Computed values

formula	case	functional	remark	shortest distance from the molecule's Hf to an inhibitor's H [Å]	height of the precursor's Hf above the undisturbed layer's top heavy atom [Å]	net Bader charge of the adsorbed molecule [e]
clean W(110)	tetrakis(dimethylamido)hafnium adsorbed on a full inhibitor layer of acetylacetone (enol) (bound by Hacac → C5H7O2* + ½ H2; 2.7 per nm²), 1.48 nm² cell	r2SCAN+rVV10	-	3.19	3.6	0.02
clean Cu(111)	tetrakis(tert-butoxo)hafnium adsorbed on a full inhibitor layer of pyridine (bound by pyridine → C5H4N* + ½ H2; 4.7 per nm²), 1.48 nm² cell	r2SCAN+rVV10	-	3.25	4.0	0.01
bare Ru(0001)	HfI4 adsorbed on a full inhibitor layer of butanethiol (bound by BuSH → C4H9S* + ½ H2; 5.7 per nm²), 1.57 nm² cell	r2SCAN+rVV10	-	3.16	3.5	-0.06
bare TiN(100)	tetrakis(dimethylamido)hafnium adsorbed on a full inhibitor layer of butanal (bound by butanal → C4H7O* + ½ H2; 5.6 per nm²), 1.78 nm² cell	r2SCAN+rVV10	-	3.07	2.2	0.02
bare C54-TiSi2(001) slab	tetrakis(dimethylamido)hafnium adsorbed on a full inhibitor layer of aniline (bound by aniline → C6H6N* + H*; 4.5 per nm²), 1.57 nm² cell	r2SCAN+rVV10	the slab has a lower form	3.19	3.6	0.00
amorphous InGaZnO4 with 6.9 OH/nm²	tetrakis(dimethylamido)hafnium adsorbed on a full inhibitor layer of butanethiol (bound by BuSH + OH* → C4H9S* + H2O; 5.2 per nm²), 1.16 nm² cell	r2SCAN+rVV10	one patch of a glass that a learned potential made; the slab has a lower form	3.23	2.1	0.02
bare Mo(110)	HfCl4 adsorbed on a full inhibitor layer of butanal (bound by butanal → C4H7O* + ½ H2; 5.9 per nm²), 1.54 nm² cell	r2SCAN+rVV10	-	3.07	1.6	0.00
hydroxylated m-ZrO2(-111) with 4.5 bridging OH/nm²	tetrakis(dimethylamido)hafnium adsorbed on a full inhibitor layer of (dimethylamino)trimethylsilane (bound by SiMe3(NMe2) + H* → SiC3H9* + C2H7N; 3.0 per nm²), 1.33 nm² cell	r2SCAN+rVV10	-	3.30	3.2	0.01
amorphous HfO2 with 6.7 OH per nm²	tetrakis(dimethylamido)hafnium adsorbed on a full inhibitor layer of bis(dimethylamino)dimethylsilane (bound by SiMe2(NMe2)2 + H* → SiC4H12N* + C2H7N; 1.7 per nm²), 1.19 nm² cell	r2SCAN+rVV10	one patch of a glass that a learned potential made	3.09	0.4	0.01
bare Co(0001)	HfCl4 adsorbed on a full inhibitor layer of acetic acid (bound by AcOH → C2H3O2* + ½ H2; 6.8 per nm²), 1.47 nm² cell	r2SCAN+rVV10	-	3.24	3.5	-0.04